Calculated properties

C$_{11}$H$_{10}$N$_{4}$ [P$\bar{1}$, #2] | r2SCAN+rVV10 | energy spacing of the two uppermost valence bands: 0.10 eV